Simulation summary

PBEsol on rescaled r2SCAN geometries run on hexagonal ruthenium (Ru) (P63/mmc, No. 194), (0001) cleavage with Co replacing Ru atoms at the fracture plane, Co areal density 15.79 nm⁻², i.e. 1 per 2D primitive cell, uncharged cell, interlayer spacing 2.13 Å at the cut (remark: not checked against measurements) finished: change in unrelaxed cleavage energy per Co atom with respect to the pristine crystal = -0.24 eV, σ_max of the rigid traction–separation curve (estimated at the r²SCAN peak position) = 36.4 GPa, relative change in peak traction compared with the pure crystal, estimated at the r2SCAN peak opening = -11.5 %